Simulation summary

| formula | system | theory | remark | result |
|---|---|---|---|---|
| dried amorphous SiO2, with strained, exposed Si and 1.4 free OH per nm² | reaction O-H* + HfCl4 → O-HfCl3* + HCl at a full inhibitor layer of aniline (bound by aniline → C6H6N* + H*; 1.4 per nm²), 1.45 nm² cell, gas at 10 Pa | transition-state theory on ωB97M-V//r2SCAN+rVV10 | not checked against measurements; one patch of a glass that a learned potential made; the slab has a lower form; with estimated vibrations | Arrhenius activation energy of the reaction from the adsorbed state (250 °C) 0.71 eV; log10 of the rate constant of the reaction from the adsorbed state in s⁻¹ (250 °C) 6.3; log10 of the reverse rate constant in s⁻¹ (250 °C) 7.7; Arrhenius activation energy of desorption of the gaseous product (250 °C) 0.45 eV; log10 of the rate constant of desorption of the gaseous product in s⁻¹ (250 °C) 11.0; log10 of the reaction probability per collision (250 °C) 0.0 |
| clean W(110) | reaction AlMe3 → C3H8Al* + H* (by C-H scission; AlMe3 = trimethylaluminium) at a full inhibitor layer of (dimethylamino)trimethylsilane (bound by SiMe3(NMe2) → SiC5H14N* + ½ H2; 2.0 per nm²), 1.48 nm² cell, gas at 10 Pa | transition-state theory on optB88-vdW//r2SCAN+rVV10 | not checked against measurements; from a constrained structure, not a true saddle; other bonds change too; the top may be a constrained point on the way into the layer; with estimated vibrations | Arrhenius activation energy of the reaction from the adsorbed state (250 °C) 0.27 eV; log10 of the rate constant of the reaction from the adsorbed state in s⁻¹ (250 °C) 9.5; log10 of the reverse rate constant in s⁻¹ (250 °C) -2.2; log10 of the reaction probability per collision (250 °C) -2.1 |